Ru (space group No. 225), Re_Ru at the ISF on the (111) plane
functional: r2SCAN (VASP)
remark: not checked against measurements
segregation energy at the site closest to the fault plane (negative = bound): -0.048 eV

bare WC(0001), ending in W, reaction aniline → C6H6N* + H* (by C-H scission), 0.88 nm² cell
functional: r2SCAN+rVV10
C–H separation at the saddle point for the bond that breaks: 1.60 Å
minimum possible magnitude of the transition state's imaginary frequency: 1200 cm⁻¹

monoclinic HfO2 (space group No. 14), strontium-for-hafnium substitution (Sr_Hf), M_tot = 0 μ_B at q = 0, M_tot = 1 μ_B at q = -1, metastable state at q = -1
functional: DD-r2SCAN
remark: one charge is never the lowest (negative U); the carrier changes its orbital on the way; one vibration describes it poorly; from an extrapolated curve; such barriers missed their lab check, and real ones can be far lower
Eb,n (classical, CC diagram, q = 0 before capture): 0.00 eV
nonradiative electron capture barrier in the Marcus approximation, charge state 0 before capture: 0.08 eV

gas-phase reaction Al(CH2CHCH2)(C2H5)2 → Al(CH2CHCH2) + CH3CH2CH2CH3
functional: optB88-vdW//PBE0-D3(BJ)
remark: not checked against measurements
heat of reaction, ΔH, at 298 K: 90.4 kJ mol⁻¹

otherwise H-capped GaN(0001) (in-plane strain ε = −3.0%), reaction CH3* + H* → CH4(g) (recombinative desorption) at two neighbouring top atoms (Ga-CH3 and Ga-H), H adatoms at 0.75 per surface atom, 0.99 nm² cell
functional: r2SCAN+rVV10
remark: not checked against measurements
reaction energy ΔEr to the isolated products: 2.10 eV
pre-desorption reaction energy (to adsorbed products): 2.14 eV
product desorption energy: -0.04 eV

clean NiAl(110) surface, Cl atom (bonded to Ni and 2 Al of the surface; one of 2 alike) of reacted Cl2 (split into 2 × Cl (on Al and Ni)), at a coverage of 1.08/nm²
functional: r2SCAN+rVV10
remark: other products may be lower
Cl–Ni bond length to the surface: 2.36 Å
shortest Cl(adsorbate)–Al(surface) bond length: 2.38 Å
longest adsorbate–surface Cl–Al bond: 2.63 Å
height z (z = 0 at the top heavy atom of the adsorbate-free surface): 1.8 Å

gaseous trimethyl(trimethylphosphine)gold (AuMe3(PMe3)), C atom (bonded to 3 H and Au; one of 3 alike), gas phase, single molecule
functional: r2SCAN+rVV10
bonded C–H distance: 1.09 Å
bonded C–Au distance: 2.12 Å

amorphous phase of In-Ga-Zn-O with 3:1:2 cation stoichiometry, interstitial H (charge 0; as H on metal; nearest metals Zn at 1.7 Å, In at 1.9 Å, In at 2.8 Å, Zn at 2.9 Å and Zn at 3.0 Å)
functional: r2SCAN
remark: not checked against measurements; a learned potential made the glass; the structure isn't a minimum in HSE06; this form is never the stable one in HSE06
standard deviation of the complete electron paramagnetic resonance line shape from hyperfine coupling to indium, gallium and hydrogen nuclei: 15.3 mT
square root of the second central moment of the full EPR spectrum due to In, Ga and H hyperfine interactions without the nucleus contributing most: 11.1 mT
spin participation ratio (as a fraction of a cell of about 170 atoms): 0.065

V_O-2H complex in a-InZnO with In:Zn = 1:1, avg. over sites
functional: DD-PBE0 + transition-state theory with r2SCAN prefactors
remark: a learned potential made the glass; not checked against measurements
common logarithm of the jump frequency in s⁻¹ for the lowest-barrier H migration step among metal cations, charge state 0, at 100 °C: 4.7
common logarithm of the jump frequency in s⁻¹ for the lowest-barrier H migration step among metal cations, charge state 0, at 250 °C: 7.2
common logarithm of the jump frequency in s⁻¹ for the lowest-barrier H migration step among metal cations, charge state 0, at 400 °C: 8.6

the gas-phase dissociation InMe2(hfac)⁻ → InMe(hfac) + CH3⁻, hfac: hexafluoroacetylacetonato
functional: ωB97M-V//ωB97X-D3(BJ)
remark: not checked against measurements
dissociation energy (T = 0 K): 4.53 eV

the aqueous cleavage of the Si-Si bond of SiH(GeH3)2-SiH3 (a cluster model of SiGe) by F⁻, 3 further explicit waters, etchant at 1 mol/L, associative path
functional: r2SCAN-D4/SMD//B3LYP-D4
remark: this method missed its lab check
Gibbs energy of activation at 25 °C taken as the largest increase from the reactants or any preceding minimum: 112.6 kJ mol⁻¹
log10 of the Eyring rate constant per bond (s⁻¹) at 25 °C and 1 M etchant: -6.9

an isolated pair of neutral Sr and I atoms, lowest electronic state found, relative to the separate atoms
functional: scalar-relativistic LDA
remark: not checked against measurements
potential energy of interaction with the atoms 1.4 Å apart: 60.27 eV
potential energy of interaction with the atoms 1.5 Å apart: 42.85 eV
potential energy of interaction with the atoms 1.6 Å apart: 30.00 eV
potential energy of interaction with the atoms 1.8 Å apart: 13.79 eV
potential energy of interaction with the atoms 2 Å apart: 4.993 eV
potential energy of interaction with the atoms 2.2 Å apart: 0.322 eV

post-reaction complex of the gas-phase protolysis Ir(CH2CHCH2)(CO)3 + HI → IrI(CO)3 + CH3CHCH2, total electron spin 0
functional: ωB97X-D3(BJ)
ΔS(298 K, 1 bar) relative to separated reactants: -143.8 J/(mol K)
Σq_Hirshfeld (atoms of reactant 1): 0.24 e

bare RuAl(110) following hydrogen adsorption, 4.0 × 10¹⁴ cm⁻² H added, reaction 1/2 H2(g) → H(surface), simulation cell with a 1.00 nm² cross-section parallel to the surface
functional: rev-vdW-DF2//r2SCAN+rVV10
remark: r2SCAN+rVV10 missed its lab check; r2SCAN+rVV10's magnetism here may be an artefact
avg. reaction energy, zero to current coverage: -0.68 eV
avg. reaction energy, initial coverage 1.0 nm⁻², final coverage as stated: -0.69 eV

β-Si3N4 (0001) facet functionalized with NH2 at 6.0/nm² and NH at 6.0/nm², C atom (bonded to 3 H and C; one of 8 alike) of intact adsorbed Hf(OiPr)4, at a coverage of 0.67/nm²
functional: r2SCAN ΔSCF on r2SCAN+rVV10 geometries
remark: not checked against measurements
core-level C 1s binding-energy shift (relative to C bonded to 3 H and C in gaseous Hf(OiPr)4): -0.97 eV
initial-state part of the C 1s shift (relative to C bonded to 3 H and C in gaseous Hf(OiPr)4): -0.30 eV
final-state (screening) part of the C 1s shift (relative to C bonded to 3 H and C in gaseous Hf(OiPr)4): -0.67 eV

melt-quenched amorphous InGaZnO4 (quench rate 3 K/ps), O atom (bonded to 1 In and 2 Zn at 1.89 to 2.09 Å), quenched structure 1, no defects
functional: r2SCAN with semicore states
remark: such values missed their lab check; a learned potential made the glass
C_Q(¹⁷O): 3.50 MHz

wurtzite GaN co-doped with Be (12.5% of cation sites) and Hf (12.5% of cation sites), unstressed, disorder represented by a single Ga36Be6Hf6N48 quasirandom cell
functional: PBEsol
remark: not checked against measurements
c-axis longitudinal acoustic velocity with piezoelectric stiffening: 6.76 km s⁻¹

the reaction CF2O* → CFO* + F* on Rh(211)
functional: harmonic transition-state theory on r2SCAN+rVV10//rev-vdW-DF2
remark: the same calculation in rev-vdW-DF2 missed its lab check on barriers; the slab's lower magnetic state isn't used
base-10 logarithm of the forward reaction rate constant in s⁻¹ at 200 °C: 10.5
base-10 logarithm of the forward reaction rate constant in s⁻¹ at 300 °C: 11.0
base-10 logarithm of the forward reaction rate constant in s⁻¹ at 400 °C: 11.3
log10 kb (s⁻¹ per site, unit coverages) at 300 °C: 0.7
log10 of the reactive uptake coefficient per gas-surface collision at T = 300 °C: 0.0

regular Si-Si bond with added H near the interface of Si4O5N2 on Si(001), 1.0 Å from interface 1 on the Si side
functional: HSE06
remark: one site in one model; shallow levels aren't counted; the passivant doesn't stay bonded at the defect; the defect moves or rebonds away from this site
ground-state charge state in the p-type limit (EF at the Si VBM): 1 e
defect charge state with the Fermi level at the Si conduction band edge: 0.00 e

amorphous phase of In-Ga-Zn-O with 1:1:2 cation stoichiometry, Zn atom (bonded to 4 O at 1.95 to 2.06 Å), quenched structure 4, no defects
functional: r2SCAN
remark: such values missed their lab check; a learned potential made the glass
nuclear quadrupole coupling constant C_Q of ⁶⁷Zn: -12.7 MHz
asymmetry parameter η of the electric field gradient tensor: 0.37

gaseous ZrH
functional: PBE0-D3(BJ)
remark: spin-orbit coupling is treated only roughly; a ground state's spin is unsure
ΔE(BS doublet − quartet): 22.6 kJ mol⁻¹

substitutional O at the N site in an amorphous SiO2 stack between TaN(001) electrodes with 4.0 extra O/nm², at interface 1, in the electrode monolayer next to the oxide, with 5 Ta–defect bonds, 8.0×10¹³ cm⁻²
functional: LAK
remark: one site in one model; only its sign was checked against measurements
electron barrier shift (positive for an increase in effective work function): -0.04 eV

H-covered Si0.5Ge0.5(100)-(2×1) in which both atoms of every dimer carry one H each, AsH3 adsorbed, cell footprint 1.22 nm²
functional: r2SCAN+rVV10
remark: not checked against measurements; one random arrangement of the alloy
ΔE_ads for the molecularly adsorbed state (negative = stable): -0.22 eV

alpha-cristobalite SiO2 (101) surface carrying 4.9 × 10¹⁴ single silanols/cm², band of the symmetric N-C stretch of CH3 bonded to N (mixed with the rock of CH3 bonded to N; 2 modes per cell) at the reacting site before the step O-Hf(C5H5)(NMe2)2* → O-HfH(C5H5)(NMe2)* + MeN=CH2 (earlier: HfCp(NMe2)3 binds at O-H and loses NMe2 as HNMe2), cell covering 1.6 square nanometres
functional: r2SCAN+rVV10
remark: not checked against measurements
surface-normal component of the infrared intensity per cell: 11 km/mol